First-principles data

According to HSE06 hybrid DFT, the (001) surface of CuPdBiSe3 (P212121) (13.3 Å film) has an IP of 5.59 eV.
At the HSE03 level, the (100) face of Sr₂CuFeO₃S (P4/nmm, no. 129) (film 7.7 angstroms in thickness) (remark: doubtful: this k-mesh is coarse for a metal) shows an IP of 3.91 eV.
According to HSE06 hybrid DFT, a sheet of rhombohedral Bi2Te3 (R-3m) (2 layers) has an IP of 5.40 eV. In the lab, Bi2Te3 (R-3m) shows an ionisation energy of 5.3 eV (photoemission threshold).
At the rVV10 level, a two-dimensional (2D) nanosheet of copper chromium selenide Cu₂CrSe₄ (I-42m, no. 121) (1 layer thick) shows an IP of 5.00 eV.